MACE-MPA-0 (machine-learned potential) predicts that intermetallic FeMnCo2Pt8 (P-31m) has an elastic stiffness c44 of 59.73 GPa, a Voigt-Reuss-Hill Poisson ratio ν_VRH of 0.359, a polycrystalline longitudinal elastic wave velocity vl of 4.420 km/s, an aggregate shear-wave velocity VS of 2.074 km/s and an elastic-constant Debye temperature TD of 284.1 K.
DFT-PBEsol predicts that VPd2Au (R-3m) (remark: doubtful: differences from other cells or methods may come from unequal k-meshes, smearings or other settings) has an elastic stiffness c44 of 50.17 GPa.
SevenNet-l3i5 (machine-learned potential) gives intermetallic MnNi6In (P4/mmm) an elastic stiffness c44 of 92.55 GPa, a Voigt-Reuss-Hill Poisson ratio ν_VRH of 0.312, a polycrystalline longitudinal elastic wave velocity vl of 5.166 km/s, an aggregate shear-wave velocity VS of 2.702 km/s and an elastic-constant Debye temperature TD of 394.1 K.
SevenNet-l3i5 (machine-learned potential) predicts that the uranium iron carbide UFe4C4 (I4/m) (remark: doubtful: the cell is unstable against strain in DFT) has an elastic stiffness c44 of 64.05 GPa, a Voigt-Reuss-Hill Poisson ratio ν_VRH of 0.324, a polycrystalline longitudinal elastic wave velocity vl of 5.198 km/s, an aggregate shear-wave velocity VS of 2.653 km/s and an elastic-constant Debye temperature TD of 410.4 K.
DFT-r2SCAN predicts that intermetallic VMo3 (Fm-3m) (at 5 GPa) has an elastic stiffness c44 of 91.21 GPa, a Voigt-Reuss-Hill Poisson ratio ν_VRH of 0.318, a polycrystalline longitudinal elastic wave velocity vl of 6.702 km/s, an aggregate shear-wave velocity VS of 3.463 km/s and an elastic-constant Debye temperature TD of 471.1 K.
SevenNet-l3i5 (machine-learned potential) predicts that LaSb2O4Cl (P4/mmm) has an elastic stiffness c44 of 1.94 GPa and a Voigt-Reuss-Hill Poisson ratio ν_VRH of 0.366.
MACE-MPA-0 (machine-learned potential) gives TiNb4 (I4/m) an elastic stiffness c44 of 9.28 GPa, a Voigt-Reuss-Hill Poisson ratio ν_VRH of 0.435, a polycrystalline longitudinal elastic wave velocity vl of 4.662 km/s, an aggregate shear-wave velocity VS of 1.583 km/s and an elastic-constant Debye temperature TD of 204.1 K.
MACE-MPA-0 (machine-learned potential) predicts that intermetallic Ba2PtNi3 (R-3m) has an elastic stiffness c44 of 19.74 GPa, a Voigt-Reuss-Hill Poisson ratio ν_VRH of 0.360, a polycrystalline longitudinal elastic wave velocity vl of 3.318 km/s, an aggregate shear-wave velocity VS of 1.551 km/s and an elastic-constant Debye temperature TD of 192.1 K.